Computed values

Within r2SCAN, PdSiSe (Pca21, #29) (constrained to the PdSiS lattice) is found to have a ΘD (elastic) of 418.8 K.
Within LDA, Nb8Re intermetallic (I4/mmm, #139) (pressurized to 12 GPa) is found to have a calculated band gap of 0.00 eV.
hexagonal BaTiSe3 (uniaxial [0001] strain of -2%) was studied in r2SCAN, where its strain energy per atom equals 3.275 meV/atom and its uniaxial stress (+ tensile, − compressive) equals -1.813 GPa.
Within r2SCAN, Cr2P2O7 (P21/c) is found to have a maximum local spin moment of 3.740 Bohr magnetons.
Within mBEEF, KAlSiO4 (I-4) (-1% biaxial strain in the (001) plane) is found to have a calculated band gap of 5.45 eV.
GaIn3N2Sb2 (Pm, #6) (uniaxial [001] strain of -1.2%) was studied in WC (remark: doubtful: the average over energy may be far from the value at the Fermi level itself, and can even change the other way), where its density of states N(E) averaged over approximately EF ± 0.2 eV equals 0.274 states/eV per atom.
the chromium indium silicide Cr6InSi (Pm-3, #200) ((001) plane strained biaxially by -2%) was studied in PET-OMat-S (machine-learned potential), where its strain energy per atom equals 12.06 meV/atom and its mean in-plane stress σ∥ (positive = tensile) equals -8.040 GPa.
Within SCAN, LaAu2GeSb (P4/nmm) (remark: doubtful: it includes the strain energy of another functional's geometry) is found to have a ΔEf of -0.77 eV/atom.
Within r2SCAN, the cobalt platinum nickel silicide CoPt4Ni3Si4 (Pm, #6) ((001) plane strained biaxially by +1.5%) is found to have a longest Ni–X distance (X = first-shell neighbor) of 2.848 angstrom and a relative change in the (001) interplanar spacing of -1.542 %.
Al4B3Sb7 (Imm2, #44) was studied in HSE06, where its calculated band gap equals 0.85 eV.
Within HSE06, CdSnSSe (Pmm2) (at 8 GPa) is found to have a calculated band gap of 0.00 eV.
CoTeCl (P21/m) was studied in rev-vdW-DF2, where its ΔEf equals -0.47 eV/atom.